Calculated properties

| Formula | Case | Functional | Remark | Result |
|---|---|---|---|---|
| gas-phase abstraction Ni(tmeda)Cl2 + CH3 → Ni(CH3N(CH3)CH2CHN(CH3)CH3)Cl2 + CH4 | tmeda: tetramethylethylenediamine | PW6B95-D3(BJ)//ωB97X-D3(BJ) | the same calculation in ωB97M-V missed its lab check on transition metals' reaction enthalpies; spin-contaminated | ΔrH(298 K) -90.0 kJ/mol |
| Ru(CO)4 + HI → RuHI(CO)4 (gas phase, oxidative addition) | - | CCSD(T)//ωB97X-D3(BJ) | the same calculation in ωB97M-V missed its lab check on transition metals' reaction enthalpies | ΔrH(298 K) -184.2 kJ/mol |
| the gas-phase reaction cyclo[C(CH3)CH2CH2CH2CH] → cyclo[C(CH3)CHCH2CH2CH] + H | - | RPBE//PBE0-D3(BJ) | not checked against measurements | ΔrH(298 K) 322.6 kJ/mol |
| gas-phase reaction InCl3 + N2H4 → In(NH2NH)Cl2 + HCl | - | PBE0-D3(BJ)//ωB97X-D3(BJ) | - | ΔrH(298 K) 92.9 kJ/mol |
| the gas-phase reaction AlH2(N(CH3)2) → AlH3 + CH3NCH2 | - | ωB97M(2)//PBE0-D3(BJ) | the same calculation in ωB97M-V missed its lab check | ΔrH(298 K) 191.6 kJ/mol |
| the gas-phase protolysis NiCp2 + HCOOH → Ni(HCOO)Cp + CpH | - | r²SCAN-D4//ωB97X-D3(BJ) | the same calculation in ωB97M-V missed its lab check on transition metals' reaction enthalpies | ΔrH(298 K) 43.4 kJ/mol |
| gas-phase reaction MoOF4 + SiH3NHSiH3 → MoO(N(SiH3)2)F3 + HF | second reactant: a molecular model of an imide bridge; surface modeled: silicon nitride | ωB97M-V//ωB97X-D3(BJ) | not checked against measurements | ΔrH(298 K) 33.2 kJ/mol; reaction Gibbs free energy (T = 100 °C, p = 1 bar) 44.8 kJ/mol; reaction Gibbs free energy (T = 200 °C, p = 1 bar) 48.1 kJ/mol; reaction Gibbs free energy (T = 300 °C, p = 1 bar) 51.3 kJ/mol; reaction Gibbs free energy (T = 400 °C, p = 1 bar) 54.4 kJ/mol |
| gas-phase ligand-exchange reaction Si(CH3)4 + AlH3 → SiH(CH3)3 + AlH2(CH3) | - | PW6B95-D3(BJ)//ωB97X-D3(BJ) | not checked against measurements | ΔrH(298 K) -0.1 kJ/mol |
| gas-phase reaction Pb(NEt2)2 → PbH(NEt2) + EtN=CHMe | - | ωB97M-V//PBE0-D3(BJ) | not checked against measurements | ΔH_rxn at 298 K 78.0 kJ/mol; ΔGr at 298 K and 1 bar 21 kJ/mol; ΔGr at 500 K and 1 bar -21 kJ/mol; ΔGr at 700 K and 1 bar -63 kJ/mol |
| gas-phase reaction HfCpCl3 + cyclo[OSiH2OSiH2OSiH2] → Hf(OSiH2OSiH2OSiH2Cl)CpCl2 | second reactant: a molecular model of a siloxane ring of three Si; surface modeled: silica | PW6B95-D3(BJ)//ωB97X-D3(BJ) | not checked against measurements | ΔrH(298 K) -22.4 kJ/mol |
| the gas-phase reaction In(hfac)3 + H2O → In(OH)(hfac)2 + Hhfac | hfac: hexafluoroacetylacetonato | PBE0-D3(BJ) | not checked against measurements | ΔH_rxn at 298 K 93.9 kJ/mol; ΔS(298 K, 1 bar) for the reaction 63 J/(mol K) |
| the gas-phase protolysis WO2Cl2 + HI → WO2ClI + HCl | - | ωB97M-V//ωB97X-D3(BJ) | this method missed its lab check on transition metals' reaction enthalpies | ΔrH(298 K) 7.0 kJ/mol; reaction Gibbs free energy (T = 100 °C, p = 1 bar) 5.6 kJ/mol; reaction Gibbs free energy (T = 200 °C, p = 1 bar) 5.3 kJ/mol; reaction Gibbs free energy (T = 300 °C, p = 1 bar) 5.1 kJ/mol; reaction Gibbs free energy (T = 400 °C, p = 1 bar) 4.9 kJ/mol |
| gas-phase ligand exchange WH2Cp2 + Zn(C2H5)2 → WH(C2H5)Cp2 + ZnH(C2H5) | - | PBE0-D3(BJ)//ωB97X-D3(BJ) | not checked against measurements | ΔrH(298 K) 46.7 kJ/mol |
| gas-phase reaction Te(OtBu)2 + NH3 → Te(NH2)(OtBu) + tBuOH | - | PBE0-D3(BJ) | not checked against measurements | ΔH_rxn at 298 K 6.6 kJ/mol; ΔS(298 K, 1 bar) for the reaction 40 J/(mol K) |
| gas-phase ligand-exchange reaction NbF5 + Al(CH3)2Cl → NbClF4 + Al(CH3)2F | - | ωB97M-V//ωB97X-D3(BJ) | not checked against measurements | ΔrH(298 K) 8.2 kJ/mol; reaction Gibbs free energy (T = 100 °C, p = 1 bar) 4.4 kJ/mol; reaction Gibbs free energy (T = 200 °C, p = 1 bar) 3.4 kJ/mol; reaction Gibbs free energy (T = 300 °C, p = 1 bar) 2.5 kJ/mol; reaction Gibbs free energy (T = 400 °C, p = 1 bar) 1.6 kJ/mol |
| the gas-phase reaction AlF3 + H2O → AlF2(OH) + HF | - | PBE0-D3(BJ) | not checked against measurements | ΔH_rxn at 298 K 36.8 kJ/mol; ΔS(298 K, 1 bar) for the reaction 7 J/(mol K) |